First-principles data

With PBEsol ΔSCF on r2SCAN geometries, we obtain for S on O's site next to interstitial Cu in alpha-quartz SiO2 (space group P3221) (charge +1, atom: S with 2 Si at 2.12 to 2.13 Å and 1 Cu at 2.13 Å, part of the defect) (remark: such values missed their lab check, which had only other elements) a S 2p core-level binding energy shift relative to substitutional S on the O site in charge state 0 of 1.61 eV.
With PBE0-D3(BJ)//ωB97X-D3(BJ), we obtain for dissociative electron ionisation of an isolated SiHClBrI molecule giving neutral SiClBrI, H⁺ and 2 outgoing electrons (remark: not checked against measurements) a 0 K thermochemical threshold energy of 17.13 eV.